Computed values

Crystal; Symmetry; System; Functional; Calculated VBM–CBM gap [eV]; measured
monoclinic HfO2; -; (010) facet, film thickness 10.3 Å; PBEsol; 1.89; bulk HfO2 (monoclinic, P21/c): band gap 5.7 eV
GaSBr; Pmmn; sheet, 2 layers; rev-vdW-DF2; 1.37; -